Crystal & Symmetry & System & Method & Remark & Result \\
\hline
bare, unpassivated (100) TiN & - & O atom (in C2F3O2; bonded to C, and to Ti of the surface; one of 2 alike) of reacted CF3COOH (split into C2F3O2 (on Ti) and H (on N)), at a coverage of 0.86/nm² & r2SCAN on r2SCAN+rVV10 geometries & other products may be lower & Bader charge on O in the ground state -1.24 e; final-state Bader charge of O, including the core-hole charge -0.77 e; number of electrons gained by the adsorbate on core-hole formation from Bader analysis, which overestimates the charge transfer 0.73 \\
amorphous HfO$_2$ bearing 6.7 OH groups per square nanometer & - & O atom (bonded to C and Si, and to Hf of the surface; one of 2 alike) of intact adsorbed Si(OEt)4, at a coverage of 0.84/nm² & r2SCAN on r2SCAN+rVV10 geometries & one small patch, and a learned potential made the glass; a bond of the surface opens & Bader charge on O in the ground state -1.38 e; final-state Bader charge of O, including the core-hole charge -0.81 e; number of electrons gained by the adsorbate on core-hole formation from Bader analysis, which overestimates the charge transfer 0.15; peak-to-peak variation of the initial-state oxygen 1s shift among like atoms 0.11 eV \\
Ru(0001), with a quarter layer of O in hcp hollows (2×2) & - & surface O atom (bonded to 3 Ru, and to Mo of the adsorbate; 0.4 Å above the adsorbate-free surface's top heavy atom) beside the adsorbed product of the step MoO2Cl2 → MoO2Cl* + Cl*, coverage 0.99 per nm² & r2SCAN on r2SCAN+rVV10 geometries & the product may have lower forms & Bader charge on O in the ground state -0.99 e; final-state Bader charge of O, including the core-hole charge -0.71 e \\
α-cristobalite SiO2(101) with 4.9 single silanols per nm² & - & surface O atom (bonded to Si, and to Ta of the adsorbate; 0.3 Å below the adsorbate-free surface's top heavy atom) beside the adsorbed product of the step O-TaCl4* + SiH4 → O-TaHCl3* + SiH3Cl (earlier: TaCl5 binds at O-H and loses Cl as HCl), coverage 0.61 per nm² & r2SCAN on r2SCAN+rVV10 geometries & the product may have lower forms & Bader charge on O in the ground state -1.34 e; final-state Bader charge of O, including the core-hole charge -0.81 e \\
corundum (Al$_2$O$_3$) & - & iridium substitutional on aluminum, charge 0, atom: O with 3 Al at 1.84 to 2.02 Å and 1 Ir at 2.04 Å, 2.0 Å from the defect & r2SCAN & - & ground-state Bader charge of O -1.48 e; Δq$_{Bader}$(O) relative to the pristine bulk 0.19 e \\
monoclinic ZrO$_2$ & - & defect pair of a chlorine substitutional on oxygen and a fluorine substitutional on oxygen, charge state +2, at the O site coordinated by 3 Zr at 2.05–2.16 Å & r2SCAN & - & Bader atomic charge at a single O site (distance to defect centre: 3.3 Å) -1.36 e; Bader atomic charge at a single O site (distance to defect centre: 3.4 Å) -1.33 e; 2-atom average of the O net atomic charge (Bader) at 3.5 Å from the defect center -1.29 e; Bader atomic charge at a single O site (distance to defect centre: 3.7 Å) -1.29 e; Bader atomic charge at a single O site (distance to defect centre: 3.9 Å) -1.35 e; Bader atomic charge at a single Zr site (distance to defect centre: 3.9 Å) 2.64 e \\
HfZrO$_4$ & No. 7 & defect pair of an aluminum substitutional on hafnium and the hydrogen interstitial, polar orthorhombic phase, Hf and Zr in alternate (001) planes, charge -2, atom: O with 1 Al at 2.00 Å, 2 Zr at 2.10 to 2.26 Å and 1 Hf at 2.39 Å, 2.0 Å from the defect & r2SCAN & - & ground-state Bader charge of O -1.42 e; Δq$_{Bader}$(O) relative to the pristine bulk -0.08 e \\
wurtzite ZnO & No. 186 & vacant oxygen site, charge +2, atom: O with 4 Zn at 1.90 to 2.01 Å, 3.2 Å from the defect & r2SCAN & - & ground-state Bader charge of O -1.26 e; Δq$_{Bader}$(O) relative to the pristine bulk 0.01 e \\
clean Ir(111) surface & - & O atom (bonded to C, and to Ir of the surface) of intact adsorbed acetic acid, at a coverage of 0.98/nm² & r2SCAN on r2SCAN+rVV10 geometries & - & Bader charge on O in the ground state -1.16 e; final-state Bader charge of O, including the core-hole charge -0.72 e; number of electrons gained by the adsorbate on core-hole formation from Bader analysis, which overestimates the charge transfer 0.54 \\
amorphous InGaZnO$_4$ bearing 6.9 OH groups per square nanometer & - & O atom (in H3OSi; bonded to H and Si; accepting an H bond from O, donating an H bond to O) of the adsorbed product of the step O-SiH3* + H2O → O-SiH2(OH)* + H2 (earlier: SiH3(NiPr2) binds at O-H and loses NiPr2 as HNiPr2), at a coverage of 0.86/nm² & r2SCAN on r2SCAN+rVV10 geometries & one small patch, and a learned potential made the glass; the surface is metastable, as it has a lower form; the product may have lower forms & Bader charge on O in the ground state -1.51 e; final-state Bader charge of O, including the core-hole charge -0.86 e; number of electrons gained by the adsorbate on core-hole formation from Bader analysis, which overestimates the charge transfer 0.19 \\
monoclinic HfO$_2$(001) sandwiched between Ti$_3$AlC(001) electrodes & - & added O atom (bonded to 6 Ti at 2.02 to 2.11 Å; 2.1 Å into the electrode from the electrode's outer plane) at O on C's site (2.1 Å into the electrode from the electrode's outer plane) in a stack & r2SCAN & one small model of the interface; the stack's own moments are left out & Bader charge on O in the ground state -1.53 e \\
rutile SnO$_2$ & No. 136 & defect pair of a vacant oxygen site and a vacant tin site, charge state -2 & r2SCAN & - & Bader atomic charge at a single O site (distance to defect centre: 2.2 Å) -1.19 e; 2-atom average of the O net atomic charge (Bader) at 2.3 Å from the defect center -1.19 e; Bader atomic charge at a single O site (distance to defect centre: 2.6 Å) -1.24 e; Bader atomic charge at a single Sn site (distance to defect centre: 2.6 Å) 2.45 e; Bader atomic charge at a single Sn site (distance to defect centre: 3.0 Å) 2.47 e; 2-atom average of the O net atomic charge (Bader) at 3.1 Å from the defect center -1.27 e \\
bixbyite In$_2$O$_3$ & - & defect pair of a tin substitutional on indium and a vacant indium site, charge -2, on the In site with 6 O at 2.18 Å and the In site with 6 O at 2.13 to 2.23 Å, atom: O with 1 Sn at 2.01 Å and 2 In at 2.08 to 2.19 Å, 2.0 Å from the defect & r2SCAN & - & ground-state Bader charge of O -1.27 e; Δq$_{Bader}$(O) relative to the pristine bulk 0.02 e \\
wurtzite BeO & - & vacant beryllium site, charge state -2 & r2SCAN & - & 4-atom average of the O net atomic charge (Bader) at 1.8 Å from the defect center -1.69 e; 11-atom average of the Be net atomic charge (Bader) at 2.6 Å from the defect center 1.72 e; Bader atomic charge at a single Be site (distance to defect centre: 2.7 Å) 1.72 e \\
4H-SiC & - & defect pair of the fluorine interstitial and the oxygen interstitial, 4H polytype, charge +1, on the C site with 4 Si at 1.88 to 1.90 Å, atom: O with 1 C at 1.40 Å and 2 Si at 1.74 to 1.86 Å, part of the defect & r2SCAN & - & ground-state Bader charge of O -1.48 e \\
β-Si$_3$N$_4$ & - & defect pair of a carbon substitutional on nitrogen and an oxygen substitutional on nitrogen, charge 0, on the N site with 3 Si at 1.73 to 1.74 Å and the N site with 3 Si at 1.73 Å, atom: O with 3 Si at 1.75 to 1.86 Å, part of the defect & r2SCAN & - & ground-state Bader charge of O -1.69 e \\
monoclinic Ga$_2$O$_3$ & - & defect pair of an aluminum substitutional on gallium and a silicon substitutional on gallium, charge +1, on the Ga site with 6 O at 1.94 to 2.07 Å and the Ga site with 4 O at 1.84 to 1.87 Å, atom: O with 1 Si at 1.66 Å and 1 Al at 2.00 Å, 1.7 Å from the defect & r2SCAN & - & ground-state Bader charge of O -1.58 e; Δq$_{Bader}$(O) relative to the pristine bulk -0.27 e \\
amorphous Al$_2$O$_3$ sandwiched between W(110) electrodes with 6.2 additional O atoms/nm² & - & added O atom (bonded to 6 W at 1.95 to 2.63 Å; 3.3 Å into the electrode from the electrode's outer plane) at interstitial O (3.3 Å into the electrode from the electrode's outer plane) in a stack & r2SCAN & one small model of the interface; the stack has a lower, rebuilt form & Bader charge on O in the ground state -1.32 e \\
amorphous SiO$_2$ sandwiched between Ru(0001) electrodes with 1.1 additional O atoms/nm² & - & O atom (bonded to 1 Si at 1.64 Å and 2 Ru at 2.17 to 2.24 Å; 1.7 Å into the amorphous SiO2 from the electrode's outer plane) in a stack & r2SCAN & one small model of the interface & Bader charge on O in the ground state -1.43 e; screening charge (electrons gained) on the core-hole atom in bands within roughly 1 eV of E$_F$ -0.01 \\
TiN(001)/ZrO$_2$(010)/TiN(001) heterostructure with ZrO$_2$ in the monoclinic phase & - & O atom (bonded to 2 Zr at 1.99 to 2.01 Å and 1 Ti at 2.05 Å; 2.0 Å into the monoclinic ZrO2(010) from the electrode's outer plane) in a stack & r2SCAN & one small model of the interface; the stack has a lower, rebuilt form; the stack's own moments are left out & Bader charge on O in the ground state -1.31 e; screening charge (electrons gained) on the core-hole atom in bands within roughly 1 eV of E$_F$ -0.01 \\
TiAl$_3$ & No. 139 & oxygen interstitial, another low-energy site, O with 1 Ti and 4 Al neighbors, 1.83 Å from the nearest ideal Ti lattice position & r2SCAN & - & net Bader charge of oxygen -1.86 e; O Bader volume 11.8 Å3 \\
bare, unpassivated (110) NiAl & - & O atom (bonded to S, and to Al and Ni of the surface) of intact adsorbed SO2, at a coverage of 1.08/nm² & r2SCAN on r2SCAN+rVV10 geometries & - & Bader charge on O in the ground state -1.33 e; final-state Bader charge of O, including the core-hole charge -0.84 e; number of electrons gained by the adsorbate on core-hole formation from Bader analysis, which overestimates the charge transfer 0.61 \\
clean Mo(110) surface & - & O atom (bonded to C, and to 2 Mo of the surface) of intact adsorbed RuCpEt(CO)2, at a coverage of 0.89/nm² & r2SCAN on r2SCAN+rVV10 geometries & - & Bader charge on O in the ground state -1.17 e; final-state Bader charge of O, including the core-hole charge -0.77 e; number of electrons gained by the adsorbate on core-hole formation from Bader analysis, which overestimates the charge transfer 0.81 \\
diamond-cubic Ge & - & defect pair of the fluorine interstitial and the oxygen interstitial, at the measured lattice, charge +1, atom: O with 2 Ge at 1.78 to 1.83 Å, part of the defect & r2SCAN & - & ground-state Bader charge of O -1.19 e \\